Simulation summary

r2SCAN predicts that trigonal Pt5Ni2Si2Ge2 (P3m1) has a density of 12.80 g/cm³, a mean distance to the nearest neighbour of 2.420 Å, a lattice constant a of 3.890 Å, a lattice constant c of 12.81 Å and a mean distance from the Pt site to its first shell of neighbours of 2.813 Å. PBEsol gives LiMgPdSn-type CrFeCoGe (+0.8% biaxial strain parallel to (001)) a density of 8.854 g/cm³, a mean distance to the nearest neighbour of 2.443 Å, a shortest distance from Co to its first shell of neighbours of 2.443 Å, a longest distance from Co to its first shell of neighbours of 2.443 Å and a strain normal to the (001) plane of -1.312 %. r2SCAN predicts that orthorhombic CoPtAgCu (Pmm2) has a density of 12.55 g/cm³, a mean distance to the nearest neighbour of 2.595 Å, a lattice constant a of 2.711 Å, a lattice constant b of 4.579 Å, a lattice constant c of 4.533 Å and a mean distance from the Pt site to its 12 nearest neighbours of 2.716 Å. r2SCAN predicts that rhombohedral Sc3Ag3CrSe8 (R-3m) has a density of 5.593 g/cm³, a mean distance to the nearest neighbour of 2.668 Å, a lattice constant a of 7.699 Å, a lattice constant c of 19.82 Å and a mean distance from the Cr site to its 6 nearest neighbours of 2.585 Å. r2SCAN gives hexagonal ZnPd3 (P63/mmc) a density of 10.96 g/cm³, a mean distance to the nearest neighbour of 2.719 Å, a lattice constant a of 5.493 Å, a lattice constant c of 4.459 Å and a mean distance from the Zn site to its 12 nearest neighbours of 2.736 Å. r2SCAN gives tetragonal La2Ni4PdSi3 (P-4m2) a density of 7.117 g/cm³, a mean distance to the nearest neighbour of 2.518 Å, a lattice constant a of 4.099 Å, a lattice constant c of 9.766 Å and a mean distance from the Pd site to its 4 nearest neighbours of 2.485 Å. HSE06 gives ScGa3N4 (P-43m) a density of 5.314 g/cm³, a mean distance to the nearest neighbour of 1.978 Å, a lattice constant a of 4.593 Å and a mean distance from the Ga site to its 4 nearest neighbours of 1.967 Å. r2SCAN predicts that PtCuAsO (P4/nmm) has a density of 8.724 g/cm³, a mean distance to the nearest neighbour of 2.238 Å, a lattice constant a of 3.898 Å, a lattice constant c of 8.756 Å and a mean distance from the Pt site to its 8 nearest neighbours of 2.630 Å. r2SCAN predicts that rhombohedral In2Al2As3Sb (R3m) has a density of 4.824 g/cm³, a mean distance to the nearest neighbour of 2.557 Å, a lattice constant a of 4.237 Å, a lattice constant c of 41.87 Å and a mean distance from the As site to its 4 nearest neighbours of 2.574 Å. rev-vdW-DF2 predicts that In2SnF4 (I4/mmm) has a density of 5.301 g/cm³, a mean distance to the nearest neighbour of 2.482 Å, a lattice constant a of 4.091 Å, a lattice constant c of 15.88 Å and a mean distance from the Sn site to its 8 nearest neighbours of 2.523 Å. PBEsol gives tetragonal EuAg2GeSi (I4mm) a density of 8.086 g/cm³, a mean distance to the nearest neighbour of 2.606 Å, a lattice constant a of 4.252 Å, a lattice constant c of 10.64 Å and a mean distance from the Eu site to its 16 nearest neighbours of 3.318 Å. HSE06 predicts that orthorhombic InGa2Al2P5 (C222) has a density of 3.600 g/cm³, a mean distance to the nearest neighbour of 2.385 Å, a lattice constant a of 5.548 Å, a lattice constant b of 27.76 Å and a lattice constant c of 5.548 Å. r2SCAN gives monoclinic LaScPd2InGa (Cm) a density of 7.545 g/cm³ and a mean distance to the nearest neighbour of 2.801 Å. PBEsol gives Mg2HgS2Te (I-4m2) a density of 4.566 g/cm³, a mean distance to the nearest neighbour of 2.535 Å, a lattice constant a of 4.264 Å, a lattice constant c of 17.64 Å and a mean distance from the Mg site to its 4 nearest neighbours of 2.609 Å. PBEsol predicts that LaMnCoP2 (F222) has a density of 6.759 g/cm³, a mean distance to the nearest neighbour of 2.372 Å, a lattice constant a of 5.350 Å, a lattice constant b of 10.82 Å, a lattice constant c of 16.03 Å and a mean distance from the Co site to its 4 nearest neighbours of 2.199 Å. r2SCAN gives monoclinic TiPd2CoSi4 (Pm) a density of 6.449 g/cm³, a mean distance to the nearest neighbour of 2.352 Å, a lattice constant a of 5.518 Å, a lattice constant b of 3.657 Å, a lattice constant c of 5.607 Å and a β of the conventional cell of 100.6 °. PBEsol predicts that Cu3MnO4 (Cmmm) has a density of 6.529 g/cm³, a mean distance to the nearest neighbour of 1.893 Å, a lattice constant a of 5.782 Å, a lattice constant b of 7.314 Å, a lattice constant c of 7.447 Å and a mean distance from the Cu site to its 6 nearest neighbours of 2.315 Å. As measured, WSBr4 (P21/c) has a density of 5.06 g/cm³ (single crystal, X-ray density, X-ray diffraction). r2SCAN+D3(BJ) predicts that triclinic tungsten sulfide tetrabromide (P-1) has a density of 5.039 g/cm³, a mean distance to the nearest neighbour of 2.335 Å, a lattice constant a of 6.394 Å, a lattice constant b of 7.255 Å, a lattice constant c of 8.405 Å and a mean distance from the Br site to its first shell of neighbours of 2.461 Å. r2SCAN predicts that tetragonal V2Ni (I4/mcm) has a density of 7.061 g/cm³, a mean distance to the nearest neighbour of 2.404 Å, a lattice constant a of 5.737 Å, a lattice constant c of 4.590 Å and a mean distance from the V site to its 15 nearest neighbours of 2.783 Å. r2SCAN predicts that monoclinic BiPSe3 (P21/m) has a density of 6.030 g/cm³, a mean distance to the nearest neighbour of 2.545 Å, a lattice constant a of 6.125 Å, a lattice constant b of 3.874 Å, a lattice constant c of 11.15 Å and a β of the conventional cell of 96.75 °. r2SCAN gives Ta3As4 (I4/mmm) a density of 11.75 g/cm³, a mean distance to the nearest neighbour of 2.673 Å, a lattice constant a of 3.394 Å, a lattice constant c of 20.67 Å and a mean distance from the As site to its 14 nearest neighbours of 3.016 Å. r2SCAN gives rhombohedral TaGaO2 (R-3m) a density of 9.073 g/cm³, a mean distance to the nearest neighbour of 2.148 Å, a lattice constant a of 2.906 Å, a lattice constant c of 21.22 Å and a mean distance from the Ta site to its 6 nearest neighbours of 2.114 Å. r2SCAN predicts that tetragonal In3N2As (I-4m2) has a density of 6.445 g/cm³, a mean distance to the nearest neighbour of 2.270 Å, a lattice constant a of 3.814 Å, a lattice constant c of 15.85 Å and a mean distance from the N site to its 4 nearest neighbours of 2.214 Å. HSE06 predicts that tetragonal CuScTe2 (I-42d) has a density of 4.904 g/cm³, a mean distance to the nearest neighbour of 2.676 Å, a lattice constant a of 6.246 Å, a lattice constant c of 12.62 Å and a mean distance from the Cu site to its 4 nearest neighbours of 2.636 Å.